First-principles data

Pd6P (space group P21/c) | DFT (r2SCAN) | formation energy: -0.33 eV/atom
LaY3Au4 (space group R-3m, no. 166) | DFT (r2SCAN) | formation energy: -0.88 eV/atom
CaCuSb (space group P-6m2, no. 187) | DFT (r2SCAN) | formation energy: -0.77 eV/atom
MnScInTe3 (space group Pnma) | r²SCAN+rVV10 | formation energy: -0.83 eV/atom
RbDy2CuSeS3 (space group Cmcm, no. 63) | DFT (r2SCAN) | formation energy: -1.88 eV/atom
Rb2KF3 (space group Immm, no. 71) | DFT (r2SCAN) | formation energy: -2.88 eV/atom
TaWCo6 (space group P-6m2, no. 187) | DFT (r2SCAN) | formation energy: 0.00 eV/atom
BiPdSbO6 (space group P-31c, no. 163) | DFT (r2SCAN) | formation energy: -1.16 eV/atom
Ba3InSb3 (space group Pnma, no. 62) | r²SCAN+rVV10 | formation energy: -1.12 eV/atom
ZnGa2Al2 (space group Ibam, no. 72) | DFT (r2SCAN) | formation energy: 0.09 eV/atom
Ti3GeCN (space group P-3m1, no. 164) | DFT (r2SCAN) | formation energy: -1.22 eV/atom
Ni2Pd4Cu (space group P1) | DFT (r2SCAN) | formation energy: 0.00 eV/atom